Simulation summary

When S impurity in the Σ7 (0001) twist GB of hcp Ru (one solute atom per 1.33 nm²) is calculated with r²SCAN (remark: not checked against measurements), the energy change on moving the solute from a substitutional site in bulk Ru to the free-surface site where cleavage leaves it is -3.13 eV.